Simulation summary

1. LuLaO3 (space group P3m1), (11-20)-plane biaxial strain: -1.6%: vdW-DF-C09 hole mass (harmonic mean over directions) 1.072 m_e
2. MgCN2 (space group R-3m), (11-20)-plane biaxial strain: -1.5%, cell clamped out of plane: mBJ hole mass (harmonic mean over directions) 1.326 m_e